DFT results

DFT-PBEsol predicts that Al1 B1 In2 N4 (space group I-4) (ε_biax = +2% in the (001) plane, all other strains zero) has an energy relative to the unstrained cell of 11.24 meV/atom and a mean in-plane stress, positive in tension of 8.031 GPa.